{"compound": "ZnHfF6", "space_group": "P312, no. 149", "method": "DFT (r2SCAN)", "static dielectric constant": 7.1}
{"compound": "WS2 (tungsten disulfide)", "space_group": "R3m, no. 160", "method": "HSE06+D3", "theoretical electronic band gap [eV]": 1.33, "observed": "optical gap = 2.07 eV (3R)"}
{"compound": "NaSbP2S6", "space_group": "P2_1, no. 4", "method": "r2SCAN, of the electrons alone, at long wavelengths", "optical refractive index": 2.334, "birefringence magnitude": 0.125}
{"compound": "TeO2Cl2", "space_group": "Cmce, no. 64", "method": "r2SCAN+D4", "theoretical minimum direct band gap [eV]": 1.34}
{"compound": "scheelite-type potassium perrhenate", "method": "DFT (r2SCAN)", "static dielectric constant": 5.1}
{"compound": "TaW2Te6", "space_group": "Cm, no. 8", "method": "rev-vdW-DF2", "enthalpy of formation [eV/atom]": -0.13}
{"compound": "OsAsP", "space_group": "Pmn2_1, no. 31", "method": "r2SCAN, of the electrons alone, at long wavelengths", "optical refractive index": 4.130, "birefringence magnitude": 0.507}
{"compound": "Mg2ZrS4", "space_group": "Cmmm, no. 65", "method": "DFT (LDA)", "enthalpy of formation [eV/atom]": -1.53}
{"compound": "PbO (lead(II) oxide)", "space_group": "P2_1/m, no. 11", "method": "r2SCAN+rVV10", "density [g cm⁻³]": 9.56, "energy above the convex hull of competing phases [meV atom⁻¹]": 13, "cohesive energy (E_coh) [eV/atom]": 4.23, "observed": "PbO (phase not stated): density = 9.5 g/cm³ (293 K), cohesive energy = 3.428 eV per atom (298.15 K, atomisation enthalpy at 298 K)"}
{"compound": "Ag3GeS3Cl", "space_group": "P2_1, no. 4", "method": "a switching path (energies and Berry phases in r2SCAN+rVV10)", "ideal polarisation reversal field [MV/cm]": 31.4}
{"compound": "ReSiN2", "space_group": "R-3m, no. 166", "method": "DFT (r2SCAN)", "volume per atom [Å^3/atom]": 10.9}
{"compound": "Na4Mg5Se5Cl4", "space_group": "Pmn21", "method": "DFT (r2SCAN)", "enthalpy of formation [eV/atom]": -1.70}